Computed values

- Ag2AlBS4 [I-4], (110) surface, ending in S over AgB, from the bulk band edges: HSE06 ionization energy 6.5 eV
- Ba8RhPt3 [R-3m]: r2SCAN+rVV10 layer strain when freed 0.0 %, layer spacing in the crystal 7.30 Å, shortest contact between layers 4.76 Å
- CuV2O6 [P-1, triclinic], (011) surface, terminated by O over V: r2SCAN outer atoms move out from slab middle (O) -0.17 Å
- MoSeS [P-6m2, hexagonal], H interstitial, in the growth limit that most favours this defect: r2SCAN+rVV10 with HSE06 band edges formation energy with Fermi level in mid gap 1.24 eV
- Bi2S2.688Se0.312 [Pnma, orthorhombic], configurationally random alloy: r2SCAN+rVV10 volume 25 Å³/atom
- CdPtGeO5 [C2/c, monoclinic], missing Cd atom: r2SCAN with HSE06 band edges (remark: further charges may be stable) unpaired electrons (charge -1) 1, unpaired electrons (charge -2) 0.00
- AgAlTeS [Cc, monoclinic], (010) surface, terminated by Ag over Te: r2SCAN+rVV10 calculated gap at face 1.94 eV
- ScI3 [R-3], Zr on Sc's site: r2SCAN+rVV10 with HSE06 band edges unpaired electrons (charge +1) 0.00, unpaired electrons (charge 0) 1, unpaired electrons (charge -1) 2
- L12 Ni3Pt, isolated Pd impurity: r2SCAN (remark: it replaces Pt) heat of solution at saturation 0.06 eV, change of volume 0.1 Å³ per solute atom, solute moment 0.3 μB
- ilmenite-type TiSnO3 [R-3], Ti vacancy: r2SCAN+rVV10 with HSE06 band edges (remark: further charges may be stable) transition level above valence band (-3/-4) 0.23 eV, transition level below conduction band (-3/-4) 1.66 eV
- SrCo2Ge2 [I4/mmm], (101) surface, ending in half a plane of Sr over Co: r2SCAN surface energy 1.3 J/m2
- Y4In2O [I4/mmm, tetragonal], (101) surface, terminated by Y over In: r2SCAN work function 3.1 eV
- Sr3V1.5Mn0.5O7 [I4/mmm, tetragonal], configurationally random alloy: r2SCAN+U mixing energy -12.8 meV/atom, interaction parameter -0.410 eV per shared site, density 5.27 g/cm³, volume above Vegard's law 0.9 %
- Mg2SnSiP4 [I-4, tetragonal], neutral missing Si atom, Si-rich: r2SCAN (remark: ends as P on Si's site beside a vacancy of P) defect formation energy 2.4 eV
- Be2SeS [I-42d, tetragonal], missing Be atom: r2SCAN with HSE06 band edges (remark: further charges may be stable) transition level above valence band (-1/-2) 1.78 eV, transition level below conduction band (-1/-2) 1.92 eV
- CuNb3O8 [P2_1/c, monoclinic], interstitial O, in the growth limit that most favours this defect: r2SCAN with HSE06 band edges (remark: further charges may be stable) formation energy with Fermi level in mid gap 1.57 eV
- HfZrO4 [Pc, monoclinic], complex of a Sr-on-Hf substitution and a Ta-on-Hf substitution, compositionally ordered alloy: r2SCAN metastable transition level above valence band (0/-1) 0.26 eV, metastable transition level above valence band (-3/-4) 4.67 eV
- MoTe2 [Pmn2_1, orthorhombic]: r2SCAN+rVV10 exfoliation energy 21.3 meV/Å², exfoliation energy 78 meV/atom, layer states at Fermi level 0.17 per eV per atom, layer band overlap 0.18 eV, layer work function 4.70 eV
- SrNb2O6 [P2_1/c, monoclinic]: r2SCAN nearest neighbours (Nb–O) 1.87 Å, nearest neighbours (Sr–O) 2.54 Å
- Ba4Sb6O19 [I23, cubic], Nd-on-Ba substitution: HSE06 (remark: 4f levels left out) transition level above valence band (+1/0) 2.73 eV, transition level below conduction band (+1/0) 0.05 eV
- BaSr(O2)2 [C2/m], (100) surface, ending in 2 O over BaSr: r2SCAN tensile surface stress averaged over directions 1.3 N/m
- Sc2S3 [Fddd, orthorhombic], interstitial S, in the growth limit that most favours this defect: r2SCAN with HSE06 band edges (remark: further charges may be stable) formation energy with Fermi level at valence band top (charge 0) 1.45 eV
- Li2CdSnS4 [Pmn2_1, orthorhombic], missing S atom, Wyckoff position 2a (0, 0.68, 0.63): r2SCAN with HSE06 band edges (remark: further charges may be stable) transition level above valence band (+2/0) 1.11 eV, transition level below conduction band (+2/0) 1.95 eV
- In2W3O12 [Pbcn], (100) surface, ending in O over O and WO: r2SCAN calculated gap at face 4.45 eV
- CaP [P-62m, hexagonal], Ge-on-P substitution, 4h site at (1/3, 2/3, 0.2): r2SCAN with HSE06 band edges emission width at 300 K (hole capture at charge -1) 0.27 eV
- BaCaGa4O8 [Imm2, orthorhombic], Mg-on-Ga substitution, in the growth limit that most favours this defect: r2SCAN with HSE06 band edges formation energy with Fermi level at valence band top (charge +2) 1.78 eV, formation energy with Fermi level at valence band top (charge 0) 1.79 eV, formation energy with Fermi level at valence band top (charge -1) 3.47 eV
- orthorhombic MgGeN2, C-on-N substitution, 4a (0.1, 0.14, 0.41), allowed μ_i giving the lowest defect ΔH_f: r2SCAN with HSE06 band edges formation energy with Fermi level in mid gap 2.67 eV
- RhSbS [P2_13, cubic], (210) surface, terminated by 2 Sb over 2 Rh: r2SCAN outer atoms move out from slab middle (Sb) 0.05 Å
- AgCd2AlTe4 [I-42m, tetragonal], antisite Al on the Cd sublattice, in the growth limit that most favours this defect: r2SCAN+rVV10 with HSE06 band edges formation energy with Fermi level at valence band top (charge +1) -0.47 eV, formation energy with Fermi level at valence band top (charge 0) 1.34 eV, formation energy with Fermi level at valence band top (charge -1) 3.44 eV
- CoPt [Pmma], (001) surface, ending in Co over Pt: r2SCAN tensile surface stress averaged over directions 0.2 N/m
- W2O3(PO4)2 [Pnma, orthorhombic], Cu interstitial: r2SCAN with HSE06 band edges (remark: further charges may be stable) zero phonon line (hole capture at charge +1) 2.02 eV, relaxation energy (hole capture at charge +1) 0.82 eV, mean phonon energy (hole capture at charge +1) 62 meV, classical barrier to nonradiative capture (hole capture at charge +1) 0.44 eV, emission peak if radiative (hole capture at charge +1) 1.20 eV, emission width at 300 K (hole capture at charge +1) 0.58 eV
- InGa7N8 [Cm, monoclinic], Si-on-Ga substitution, 4b position, fractional coordinates 0.25, 0.25, 0.5, equilibrated with the material's decomposition products: r2SCAN with HSE06 band edges formation energy with Fermi level at valence band top (charge +1) -1.77 eV, formation energy with Fermi level at valence band top (charge 0) 0.90 eV